r2SCAN+U shifted to the HSE06 gap predicts that CsU(AsO$_{4}$)$_{2}$ in P$\bar{3}$m1 has an ordinary refractive index at 589 nm of 1.70 and a RI at 589 nm (along c) of 1.75.

r2SCAN shifted to the HSE06 gap gives IrPSe in P2$_{1}$/c a n at 589 nm along the indicatrix axis 33° from the crystallographic c axis of 4.09, a n$_{b}$(589 nm) of 4.12 and a 589 nm refractive index along an indicatrix axis inclined at 20° to a of 4.38.

r2SCAN shifted to the HSE06 gap predicts that Li$_{2}$TcO$_{4}$ in I$\bar{4}$2d has an ordinary refractive index at 589 nm of 1.72 and a RI at 589 nm (along c) of 1.82.

r2SCAN+rVV10 shifted to the HSE06 gap predicts that PuOBr$_{2}$ in Immm has an a-axis refractive index at 589 nm of 2.42, a n$_{b}$(589 nm) of 2.15 and a RI at 589 nm (along c) of 1.97.